First-principles data

vacant O site near the amorphous HfO₂/monolayer WSe₂ interface, 2.0 Å deep in the a-HfO₂ layer measured from interface 2, bonded to 3 Hf by r²SCAN+rVV10 (remark: one site in one model; one charge is only metastable; the defect moves or rebonds away from this site; the same calculation in HSE06 missed its lab check) -> (+1/0) charge transition level above the VBM of monolayer WSe₂ -0.58 eV